r²SCAN with HSE06 band edges predicts that a Eu/4H-SiC (0001) stack (remark: this method failed its lab check) has an n-type SBH of 0.86 eV and a p-type SBH of 2.27 eV.
HSE gives interstitial fluorine at the interface between C49-TiSi2(010) and Si(001) (incorporated dose: 1.69x10^14 at/cm2) (remark: another sort of site lies lower; the contact is strongly strained; this method puts another site lower; a lone dopant may differ; an idealized interface; the same calculation in r2SCAN failed its lab check) an energy change on moving the impurity from bulk silicon to the interface of -1.72 eV, a ΔE_seg from C49-TiSi2 of -3.82 eV and an energy change on moving the impurity from the interior of Si to the interior of C49-TiSi2 of 2.10 eV.
dielectric-dependent PBE0 predicts that a-Si0.8Hf0.2O2 on an InGaAs2 substrate (remark: a learned potential made the glass; this method failed its lab check) has a theoretical band-gap energy of the gate insulator of 8.956 eV.
r²SCAN predicts that the a-ZrO2–Sb3Sr interface (remark: a learned potential made the glass) has a work function of the separated electrode of 2.853 eV and an unrelaxed interfacial separation energy per unit area of 1.229 J m⁻².
dielectric-dependent PBE0 predicts that a-Nd0.7Al0.3O1.5 on a GaN substrate (remark: a learned potential made the glass; 4f levels left out) has a theoretical band-gap energy of the gate insulator of 5.720 eV.
r²SCAN+rVV10 with HSE06 band edges gives Ta2B (001) [I4/mcm] on a CsPbBr3 (010) [Pnma] substrate (remark: this method failed a lab check: a barrier's change between two metals on one substrate) a p-type SBH of 1.00 eV.
r²SCAN+rVV10 with HSE06 band edges predicts that the ZnGeP2 (110) [I-42d]/CeO2 (110) [Fm-3m] heterojunction has a valence band offset Ev(film) − Ev(substrate) of 2.60 eV and a conduction band offset Ec(film) − Ec(substrate) of 0.99 eV.
r²SCAN+rVV10 predicts that Fm-3m LaH2(110) on Pmn21 TaIrTe4(001) has a work of separation W_sep of 0.95 J m⁻², a shortest nearest-neighbor distance across the interface of 3.07 angstrom and a contact potential difference Φ(film) − Φ(substrate) of -2.73 eV.
r²SCAN+rVV10 with HSE06 band edges predicts that Pt3Te4 (0001) [R-3m] on an In2Se3 (10-10) [P61] substrate (remark: this method failed a lab check: a barrier's change between two metals on one substrate) has an n-type SBH of 0.77 eV and a p-type SBH of 1.09 eV.
r²SCAN+rVV10 predicts that ScAlN2 (010) [Pmc21] [wurtzite (10-10)]/ZnRh2O4 (110) [Fd-3m] has a work of separation W_sep of 2.51 J m⁻², a shortest nearest-neighbor distance across the interface of 1.52 angstrom and an interface dipole potential of -1.60 eV.
r²SCAN+rVV10 gives W (110) on a rock salt-type TiN (110) substrate a work of separation W_sep of 3.93 J m⁻², a Wad (capped at 2γ_metal) of 3.93 J m⁻², an equilibrium wetting angle θeq of 90 deg and a film–substrate separation of 1.79 angstrom.
r²SCAN+rVV10 predicts that ZrSi2 (021) [Cmcm]/Bi2O2Se (101) [I4/mmm] (remark: this method failed a lab check: work of separation) has a work of separation W_sep of 0.73 J m⁻².